DFT results

When cotunnite-type SnCl₂ is calculated with the Bethe-Salpeter equation (on r²SCAN's bands), the total oscillator strength of the first bright exciton is 1.24 per nm³, the height of the lowest singlet exciton above the lowest triplet is 395.5 meV, the best-polarised oscillator strength of the first bright exciton is 3.7 per nm³, the binding energy of the lowest singlet exciton by the Bethe-Salpeter equation is 0.519 eV and the height of the first bright exciton above the lowest singlet is 106 meV.